## TbAgSe2 [I41md]
DFT-r2SCAN results
orientationally averaged clamped-ion permittivity: 7.99

## Li₃N₂H₁₆B₃ [P2₁, monoclinic]
DFT-r2SCAN results
orientationally averaged clamped-ion permittivity: 2.42

## mercurous tellurite [Pma2, orthorhombic]
r2SCAN+rVV10 and r2SCAN results
orientationally averaged clamped-ion permittivity: 4.98

## barium yttrium tantalate [Fm3̄m, cubic]
DFT-r2SCAN results
orientationally averaged clamped-ion permittivity: 4.26

## CdHg₂MgSe₄ [I4̄2m, tetragonal]
DFT-r2SCAN results
orientationally averaged clamped-ion permittivity: 7.70
average total dielectric constant (electronic + ionic): 15.1
mean energy ⟨ħω⟩ of the polar phonon modes: 15 meV
mean phonon frequency: 16 meV

## NdTeO3Br [P4/nmm]
r2SCAN+rVV10 and r2SCAN results
orientationally averaged clamped-ion permittivity: 6.77

## rubidium tetracyanoborate [I4₁/a, tetragonal]
DFT-r2SCAN results
remark: The slope is steeper than 3 meV/K, far beyond any that we have tested, so it's doubtful
orientationally averaged clamped-ion permittivity: 2.20
average total dielectric constant (electronic + ionic): 3.7
mean energy ⟨ħω⟩ of the polar phonon modes: 18 meV
mean phonon frequency: 73 meV

## TeSe₂O₆ [R3, rhombohedral]
r2SCAN+rVV10 and r2SCAN results
orientationally averaged clamped-ion permittivity: 4.92